Calculated properties

- LiAsSe₂ [R3̄m]: GGA-PBE B0 44 GPa